First-principles data

According to r²SCAN, Zn diffusion along the symmetrical [1-10] tilt boundary (Σ = 3, (112) boundary plane) in body-centred cubic Mo (remark: this method missed its lab check) has an Em(Zn_Mo–V_Mo) along [1-10] of 1.55 eV and an Em(Zn_Mo–V_Mo) along [11-1] of 1.34 eV.